Compound  Space group  Case  Functional  V/N [Å^3/atom]
rhombohedral ZrMoC₂  R3̄m  at 9 GPa  DFT (PBEsol)  10.9